{"compound": "InGaZnO₄ in a low-density amorphous state at 5.53 g/cm³", "system": "O atom (bonded to 3 Ga; 2.57 Å from the defect) at an O vacancy (charge +2; the missing O was bonded to 2 Ga and 2 Zn; nearest metals Zn at 2.1 Å, Ga at 2.3 Å, Ga at 2.4 Å, Zn at 2.4 Å and Ga at 2.9 Å)", "method": "r2SCAN", "remark": "not checked against measurements; a learned potential made the glass; without the cell's charged background, about 0.2 eV higher per unit of positive charge; with the core hole its sign may differ", "O 1s binding energy shift without final-state effects, relative to the O average in the defect-free film [eV]": 1.37, "initial-state oxygen 1s core-electron binding energy minus that of the same atom without the defect [eV]": 0.89}